TiTa₂MoO₆ in R3 by LDA → calculated E_g 0.00 eV
Cu₂SnTe₃ in Imm2, pressure: 1 GPa by HSE06 (remark: doubtful) → calculated E_g 0.29 eV
Ba2AlGaSn2H2 in P3m1, +2.25% uniaxial strain along [0001] by PBEsol → calculated E_g 0.53 eV
Pd₆Cd in R3̄ by mBEEF → calculated E_g 0.00 eV
AuZn2Pb in P4/mmm, on the lattice of AuZn2Ga by HSE06 → calculated E_g 0.00 eV
MgMnSe2 in P-4m2, at 6 GPa by r2SCAN → calculated E_g 1.17 eV
Nb2Mo2AgCu3 in P4mm, +0.8% biaxial strain in the (001) plane by r2SCAN → calculated E_g 0.00 eV
Ga₃BN₂P₂ in P3m1, pressure: 9 GPa by r2SCAN → calculated E_g 0.00 eV
Si4SO7 in R3 by HSE06 → calculated E_g 3.97 eV
TiCuB in P-3m1, -1.5% biaxial strain in the (0001) plane by PBEsol → calculated E_g 0.00 eV
Mg2AlTaO6 in R3, on the lattice of Mg2ScTaO6 by HSE06 → calculated E_g 5.87 eV
Ti₂FeAuCo₂Al₂ in P4̄m2 by PBEsol+DMFT (remark: not the ground state) → calculated E_g 0.00 eV
Hf₂CAs in P6₃/mmc, under biaxial strain of +2% in the (0001) plane, other dimensions fixed by HISS → calculated E_g 0.00 eV
ordered Cd₀.₇₅Hg₀.₂₅S₀.₅Te₀.₅ in R3m by HSE06 → calculated E_g 0.49 eV
Pd₄Ni in I4/mmm by HSE06 → calculated E_g 0.00 eV
CoPtCu5 in Cm, -1% biaxial strain in the (001) plane by PBEsol → calculated E_g 0.00 eV